{"compound": "Al4Ti", "space_group": "Immm, No. 71", "method": "DFT (LDA)", "density of states within about 0.2 eV of the Fermi energy [states/eV per atom]": 0.671}